Calculated properties

r2SCAN+rVV10 predicts that the reaction O-H* + MoO2Cl2 → O-MoO2Cl* + HCl (first ligand exchange) on hydroxylated wurtzite ZnO(10-10), with 3.0 terminal OH, 3.0 bridging OH and 3.0 H2O per nm² (computational cell spanning 1.34 nm^2) (remark: includes a rearrangement of the surface; other bonds change too) has a ZPE(adsorbed pre-reaction complex) − ZPE(separated reactants) of 0.03 eV.
r2SCAN+rVV10 gives the ligand transfer F* + Htfac → tfac* + HF (tfac = trifluoroacetylacetonate), which hands tfac to a top Ga atom (originally bonded to 3 F and 2 O) on fluorinated (010)-oriented beta-phase Ga2O3, fluorine areal density 11.6×10¹⁴ cm⁻² (in-plane supercell area: 1.37 nm2) (remark: the surface is metastable, as it has a lower form) a zero-point energy change upon adsorption prior to reaction of 0.02 eV and a difference in zero-point vibrational energy between the separated products and the separated reactants of -0.10 eV.